In adatom at a close-packed Rh(100) step by transition-state theory on r²SCAN+rVV10 with PBEsol's prefactor (remark: this method missed its lab check on barriers; the program warned about an electronic state; the slab's magnetism may be an artefact) => rate constant k(25 °C) per path for terrace hops 1200 s⁻¹, rate constant k(100 °C) per path for terrace hops 93000 s⁻¹, rate constant k(250 °C) per path for terrace hops 1.4e+07 s⁻¹, rate constant k(400 °C) per path for terrace hops 2.2e+08 s⁻¹
Ti adatom at a close-packed Ni(100) step by RPBE => E(step foot) − E(terrace) -0.469 eV
clean Pd(111) surface, O atom (bonded to H and C, and to Pd of the surface) of intact adsorbed MeOH, 0.95 nm⁻² coverage by r²SCAN ΔSCF on r²SCAN+rVV10 geometries (remark: not checked against measurements) => core-level O 1s binding-energy shift (relative to O bonded to H and C in gaseous MeOH, after adding the adsorbate-free surface's work function) -1.21 eV, initial-state part of the O 1s shift (relative to O bonded to H and C in gaseous MeOH, after adding the adsorbate-free surface's work function) 2.10 eV, final-state (screening) part of the O 1s shift (relative to O bonded to H and C in gaseous MeOH, after adding the adsorbate-free surface's work function) -3.31 eV
oxygen vacancy near the a-La<sub>2</sub>O<sub>3</sub>/a-SiO<sub>2</sub> interface, 0.3 Å into the amorphous SiO2 from interface 1, total charge 0, reaction: the O vacancy + H2 → 2 H on its cations by r²SCAN + transition-state theory with a kT/h prefactor (remark: one path at one site in one model; the H2 is bound to the site; not checked against measurements) => log10 of the backward rate constant in s⁻¹, including ZPE correction, at 125 °C 1.2, log10 of the backward rate constant in s⁻¹, including ZPE correction, at 400 °C 6.2